Computed values

| formula | space group | case | theory | result |
|---|---|---|---|---|
| Ca2AlTaO6 | P21/c | - | r²SCAN | lattice thermal conductivity along a at 300 K by the Boltzmann equation in r2SCAN 6.55 W/(m K); lattice thermal conductivity along b at 300 K by the Boltzmann equation in r2SCAN 6.18 W/(m K); lattice thermal conductivity along c at 300 K by the Boltzmann equation in r2SCAN 6.43 W/(m K); free path beyond which half of the heat is carried at 300 K by the Boltzmann equation in r2SCAN 37.0 nm; mean lattice thermal conductivity with one isotope of each element at 300 K by the Boltzmann equation in r2SCAN 6.49 W/(m K); share of the heat-carrying phonons' scattering that is by four-phonon collisions at 300 K by the Boltzmann equation in r2SCAN 6.1 % |
| Sc₂SbS | P6₃/mmc, no. 194 | spin-orbit: if heavy | the bands' velocities (r2SCAN, with PBEsol's spin-orbit correction) | plasma energy in r2SCAN, with any correction for spin-orbit coupling 3.37 eV |
| pre-perovskite PbTiO₃ | I4/m, no. 87 | - | r²SCAN | lattice thermal conductivity in its best direction at 300 K by the Boltzmann equation in r2SCAN 2.98 W/(m K) |
| ordered MgSn₀.₅Ge₀.₅As₂ | I4̄, no. 82 | - | r²SCAN | net magnetic moment 0.00 μB per atom |